{"compound": "BeCsAs", "space_group": "P-6m2", "method": "vdW-DF3-opt1", "K0 [GPa]": 41}
{"compound": "CuNb2CS2", "space_group": "P3m1", "method": "r2SCAN+SOC", "electronic DOS in a window of about ±0.2 eV centered on the Fermi energy [states/eV per atom]": 0.247}